[r2SCAN] CoFe2WP2 (Pmn2_1): G = 102 GPa, Young modulus = 267 GPa